crystal & case & method & remark & result \\
\hline
bare Ta(110) surface & surface Ta atom (bonded to H and 10 Ta, and to C and Al of the adsorbate; level with the adsorbate-free surface's top heavy atom) beside reacted AlMe2(OiPr) (split into C5H12AlO (on Ta) and H (on Ta)), coverage 0.81 per nm² & RPBE ΔSCF on r2SCAN+rVV10 geometries & its lab check passed, but had no case like this; other products may be lower & Ta 4f7/2 binding energy (referenced to the Fermi level, calibrated to one measured line) 21.86 eV; Ta 4f7/2 binding energy shift relative to the substrate peak 0.30 eV \\
distorted cubic TaN(100) without adsorbates & surface Ta atom (bonded to 5 N, and to O of the adsorbate; 0.4 Å below the adsorbate-free surface's top heavy atom) beside intact adsorbed acetone, coverage 0.65 per nm² & r2SCAN ΔSCF on r2SCAN+rVV10 geometries & its lab check passed, but had no case like this; the thin slab distorts; the surface is metastable, as it has a lower form; the slab is probably too thin, so it may be 0.4 eV off; its calibration, in a metal, may not carry over & Ta 4f7/2 binding energy (referenced to the Fermi level, calibrated to one measured line) 24.22 eV \\
bare, unpassivated (1̄11) surface of the monoclinic polymorph of HfO₂ & Ta atom (in C8H24N4Ta; bonded to 4 N, and to 2 O of the surface) of the adsorbed product of the step Ta(NMe2)5 → Ta(NMe2)4* + NMe2*, coverage 0.76 per nm² & HSE06 ΔSCF on r2SCAN+rVV10 geometries & its lab check passed, but had no case like this; its calibration, in a metal, may not carry over; the product may have lower forms; less sure, as electrons probably drifted into a level that the hole pulls down; less sure for a transition metal in a compound & E_B(Ta 4f7/2) (adsorbate-free surface E_vac = 0, calibrated to one experimental line) 30.85 eV \\
bare NiSi(010), in the setting Pnma, whose b is the shortest axis & Ta atom (bonded to 4 N) of intact adsorbed Ta(NtBu)(NEt2)3, coverage 0.44 per nm² & r2SCAN ΔSCF on r2SCAN+rVV10 geometries & its lab check passed, but had no case like this; the thin slab distorts; the surface is metastable, as it has a lower form; its calibration, in a metal, may not carry over; less sure for a transition metal in a compound & Ta 4f7/2 binding energy (referenced to the Fermi level, calibrated to one measured line) 24.40 eV \\